According to r²SCAN+rVV10, silicon ditelluride in I41/acd has an average volume per atom of 34.0 Å3/atom.
According to r²SCAN, the (010) surface of MgZn3O4 in Pmn21 (remark: on (010), C next to Zn, H to O) has a r2SCAN activation energy for CH4 dissociation from the gas phase of 0.68 eV, a CH4 dissociation barrier relative to the adsorbed molecule at the r2SCAN level of 0.86 eV, a TS energy for CH4 bond scission calculated with the r2SCAN meta-GGA of 0.68 eV and an E_ads(dissociated CH4, adjacent fragments, r2SCAN) of -0.21 eV.